Calculated properties

compound, space group, theory, result
strontium iron chromium oxide (Sr2FeCrO6), P1, r²SCAN+U, hole mass (at 22° from the normal to the ab plane) 2.9 m_e; hole mass (at 13° from [1−10]) 6.2 m_e; hole mass (at 4° from [11−1]) 17 m_e
ordered Sr0.5Ca0.5Sb2, Pm, r²SCAN+rVV10, interband ε2 (3 eV) 15; interband ε2 (5 eV) 7.3
Ta-Fe-Co compound Ta2FeCo, Amm2, r2SCAN, unscreened plasma energy of free electrons 4.07 eV; least unscreened plasma energy over polarisations 2.87 eV; lowest plasmon 18.99 eV; sunlight absorbed by an opaque piece 41 %; daylight through a 10 nm film 15 %; width of hyperbolic range 0.00 eV
MgMn2(BO3)2, R3, r²SCAN+U, gap slope with pressure -4.3 meV/GPa; calculated gap slope with log volume 0.55 eV; calculated least direct gap slope with log volume -0.27 eV; log moment slope with log volume 0.10; hydrostatic bulk modulus 128 GPa
silver chromium tin selenide (AgCrSnSe4), Imma, r2SCAN, electron mass (along c) 0.14 m_e; electron mass (along a) 0.18 m_e; electron mass (along b) 0.37 m_e
C7H2F4N2O, P21/c, r2SCAN, r2SCAN gap without the coupling 3.84 eV
Nb-Co-Ir-Al compound NbCoIrAl, F-43m, r2SCAN, nearest neighbours (Co–Al) 2.65 Å; nearest neighbours (Nb–Ir) 2.65 Å
RbTl2I3, I4/mmm, r²SCAN shifted to the HSE06 gap + SOC, calculated onset above band gap 0.00 eV; onset of direct absorption at 10 per μm 3.19 eV; direct absorption at 589 nm 0.00 per μm; efficiency of an ideal solar cell 0.5 μm thick by direct absorption 8.1 %
Zr-Ni-Ga compound Zr2Ni3Ga5, Cmc21, r2SCAN, states at the Fermi level 0.36 per eV per atom
Ba-Ir-Zn compound BaIrZn3, Imma, r2SCAN, states at the Fermi level per eV per atom of its element (Ba 5d) 0.74; states at the Fermi level per eV per atom of its element (Ir 5d) 0.23; states at the Fermi level per eV per atom of its element (Zn 3d) 0.010
Nb5GaB2, I4/mcm, r2SCAN, quadrupole coupling size (B) 0.572 MHz; highest NQR line (B) 0.287 MHz
La6ZnSe5, C2/m, r²SCAN+rVV10, field gradient Vzz (Zn) -0.32 ×10²¹ V/m²; field gradient's asymmetry (Zn) 0.18; quadrupole coupling size (Zn) 0.943 MHz; highest NQR line (Zn) 0.281 MHz